Simulation summary

| crystal | space group | theory | volume [Å3/atom] |
|---|---|---|---|
| Au₄Ir₃La₈Rh | R3̄m | r²SCAN | 27.9 |
| AgNp2I8 | C2/m | r2SCAN+rVV10 | 37.3 |
| Ba₆In₂Ir | P2₁/c | r²SCAN | 46.9 |
| YAgHgCd | F-43m | r²SCAN | 21.7 |
| Zr4SiTe2 | I4/mcm | r²SCAN | 22.4 |
| GaHfMn₄ | F4̄3m | r²SCAN | 14.4 |
| Cu₂O₄TbY | P3̄m1 | r²SCAN | 15.4 |
| La₃NSi | P4/mbm | r2SCAN+rVV10 | 24.9 |
| Ta5W4Al | P4/mmm | r²SCAN | 16.8 |
| AlPdPt | Pnma | r²SCAN | 14.4 |
| K₄S₈U₃Zr | R3̄m | r2SCAN+rVV10 | 25.4 |
| Mn₅Sb₄ | I4/m | r²SCAN | 22.5 |
| CeNa₂S₆Sr₃ | C2/m | r2SCAN+rVV10 | 25.0 |
| MnO₄Sb | Pnc2 | r2SCAN+U | 10.9 |
| Cs₂Pm₂S₆Zr | C2/m | r2SCAN+rVV10 | 30.9 |
| Au₂CoSc₅ | Pbam | r²SCAN | 19.9 |
| Ag₆Mg₅Y | P2/m | r²SCAN | 19.2 |
| Ag2HgSeCl2 | Cmc21 | r2SCAN+rVV10 | 23.9 |
| Cu₆Si₄Sr | P6̄m2 | r²SCAN | 14.3 |
| CGe₂Y₄ | Cmce | r²SCAN | 23.9 |
| LaPdIn | Pnma | r²SCAN | 24.1 |
| Mg₂PSr₆ | P2₁/c | r²SCAN | 44.1 |
| Hf₃Ni | Pm3̄n | r²SCAN | 18.8 |
| Mg2InAl | I4/mmm | r²SCAN | 20.7 |
| Yb6Mn23 | Fm-3m | r²SCAN | 17.8 |
| ScFeZn4 | F-43m | r²SCAN | 14.8 |
| Ca₄Cl₅P | C2/m | r2SCAN+rVV10 | 26.8 |
| CoMn₂V₈ | C2/m | r²SCAN | 12.3 |
| InNbPt₆ | P4/mmm | r²SCAN | 15.9 |
| RhSbU | F4̄3m | r²SCAN | 23.6 |
| PdS₂SeSi | C2/m | r2SCAN+rVV10 | 21.7 |
| AmO₄Yb | R3̄m | r²SCAN | 12.3 |